* Rh (Fm-3m), Ca on Rh's site at the intrinsic stacking fault on (111): DFT (r2SCAN) (remark: this method missed its lab check) change in fault energy per 1% of sites, estimated for a dilute random solid solution -19.4 mJ/m²
* gas-phase dissociative electron attachment e⁻ + AlMe(SiMe3) → Al(SiMe3)⁻ + CH3: B2GP-PLYP-D3(BJ)//ωB97X-D3(BJ) (remark: not checked against measurements) minimum energy thermochemically required for the reaction at 0 K 1.65 eV
* HfCl4 adsorbed on Si(100)-(2×1), with one NH2 and one H on each dimer, and every NH2 on the same side of the row, coverage 0.85 per nm², intact: CCSD(T)-corrected RPA+rSE//r2SCAN+rVV10 (remark: not checked against measurements) adsorption energy, defined as E(adsorbate/surface) − E(surface) − E(free adsorbate) -1.96 eV
* amorphous Si2N2O, reaction Si-N + H2O → Si-OH + H-N of one molecule with one Si-N bond, at one 1.88 Å bond picked for a low transition state, with the attacked Si bonded to 4 N, and the leaving N to 3 Si at angles of 89° and 156° to the bond, at the transition state: r2SCAN+rVV10 (remark: a learned potential made the glass; other bonds change too) Si–N distance for the scissile bond (attacked to departing atom) 2.35 Å, Si–O_mol distance at the attacked Si 1.70 Å, distance between the O of the molecule and the transferred H 0.97 Å, N(leaving)–H(transferred) distance 2.15 Å